r2SCAN+rVV10 run on SnIn2O5 (space group C2/c) finished: magnetic moment per atom = 0.00 μ_B/atom
r²SCAN run on NbSnBaN3 (space group I4mm) finished: calculated lowest direct bandgap = 1.86 eV
derived from DFT (r2SCAN) run on Ti2Rb4NH2OF15 (space group P1), start: r²SCAN finished: energy gap Eg of the r²SCAN calculation used as input to G₀W₀ = 2.99 eV
r2SCAN+rVV10 run on C3N4 (space group P63/m) finished: magnetic moment per atom = 0.00 μ_B/atom
r²SCAN run on BiGdO3 (space group P6_3/mmc) finished: volume = 16.7 Å³ per atom
r2SCAN+rVV10 run on MoPt3P5 (space group P3m1) (remark: the magnetic order is undecided) finished: maximum local magnetic moment = 0.86 μB, magnetisation μ0M = 0.08 T, abs((N_↑ − N_↓)/(N_↑ + N_↓)) at EF = 0.00 %, energy advantage of parallel spin alignment over the best alternative arrangement = 1 meV per magnetic atom
r2SCAN+rVV10 run on HgSrS2 (space group R-3m) finished: magnetic moment per atom = 0.00 μ_B/atom
r²SCAN run on Al2MoO6 (space group P42/mcm) finished: volume = 10.1 Å³ per atom
r2SCAN+U run on NiBeBiO4 (space group Pnma) finished: calculated density = 6.81 g cm⁻³
HSEsol run on Bi2La7Br6 (space group Fm-3m) finished: formation enthalpy = -1.47 eV per atom
r²SCAN run on HfInZnN3 (space group R-3m) finished: calculated density = 7.70 g cm⁻³, formation energy with respect to competing phases = 114 meV/atom, cohesive energy = 4.80 eV per atom
r2SCAN+U run on ZrCr2O4 (space group I4_1/a) finished: calculated lowest direct bandgap = 1.57 eV, calculated Eg^SOC = 1.57 eV
r2SCAN+rVV10 run on CuAg2SbO4 (space group P2/c) finished: calculated density = 7.22 g cm⁻³, formation energy with respect to competing phases = 85 meV/atom, cohesive energy = 3.95 eV per atom
r2SCAN+rVV10 run on Be4P2S (space group I-4m2) finished: magnetic moment per atom = 0.00 μ_B/atom
r2SCAN+U run on Mn2Zr3O8 (space group P4332) finished: magnetic moment per atom = 0.00 μ_B/atom
r²SCAN run on MgFe2Ir4Al (space group I41/amd), (110) surface finished: E_vac − EF = 4.80 eV